First-principles data

We ran DFT-r2SCAN on Bi2CaTeO8 [#65] and found that its magnitude of CQ(Bi) is 203 MHz, its highest ν_NQR(Bi) is 33.9 MHz, its EFG Vzz (Te) is 6.28 ×10²¹ V/m² and its Te quadrupolar asymmetry parameter ηQ is 0.36.

We ran DFT-r2SCAN on ReNa2Rb3O6 [#12] and found that its V/N is 18 Å³/atom.